With PBEsol, we obtain for a (11-20)-oriented surface of millerite (nickel(II) sulfide) [R3m] (4.7 Å film) a DOS within ~0.2 eV of EF of 0.818 states/eV per atom. With r²SCAN+rVV10, we obtain for a CrMoW2N4(11-20) slab [P-6m2] (4.2 Å film) a specific surface energy of 2.82 J m⁻². Calculations on Mg2CdZn2Se5 [I-4m2] with HSE06 yield a cell volume per atom of 25.5 Å³/atom. With PBEsol, we obtain for a Mo2Sb3(100) slab [C2/m] (17.8 Å film) a DOS within ~0.2 eV of EF of 0.478 states/eV per atom. With r2SCAN, we obtain for a Mn substitutional on Ni (Mn_Ni) (next to 2 Cr, 8 Ni and 2 Sb) in Ni6CrSb [P4/mmm] (1 in 24) a unit-cell parameter a of 3.648 Å, a lattice parameter c of 7.227 Å, a mean dopant-site bond length (CN = 12) of 2.599 Å and a change in cell volume per atom of 2.106 %. With rVV10, we obtain for a two-dimensional structure of Pt3VS4Se4 [Pm] (2 layers) (remark: doubtful: the gap is so narrow that the bands may be crossed or inverted) a computed VBM–CBM gap of 0.12 eV. With r²SCAN+SOC, we obtain for S substituting for Se (site 2 of 2) in Sc4BiAsSe2 [P2/m] (1 in 8) (remark: doubtful: it includes the strain energy of another functional's geometry) a substitution energy of -0.61 eV. Calculations on CsRb4CuSb2 [R-3m] with revM06 yield a computed VBM–CBM gap of 2.45 eV.